Q: What does r²SCAN give for an O atom (bonded to 1 Ga and 2 Zn at 1.81 to 1.93 Å) in amorphous Ga-Zn oxide (Ga:Zn = 1:1) (defect-free, quenched sample 3) (remark: such values missed their lab check; a learned potential made the glass; the sign means little, as η is near 1)?
A: The C_Q (e²qQ/h) of ¹⁷O is 4.76 MHz and the η_Q is 0.98.

Task: estimate the harmonic transition-state theory on RPBE//rev-vdW-DF2 result for the reaction Sc(cyclo[CCHCHCHCH])CpCl* → ScCpCl* + cyclo[CCHCHCHCH]* on Al/Sc-terminated Al3Sc(111) (remark: an adsorbate's ring lies on the surface, and has nearly left its metal).
Answer: log10 of the rate constant of the forward reaction in s⁻¹ at 200 °C 7.4, log10 of the rate constant of the forward reaction in s⁻¹ at 300 °C 8.3 and log10 of the rate constant of the forward reaction in s⁻¹ at 400 °C 9.0